First-principles data

compound	symmetry	system	theory	vacuum work function [eV]
Ir2Ni5Ga(110) surface	Fmmm, no. 69	10.4 Å film	r2SCAN meta-GGA	5.16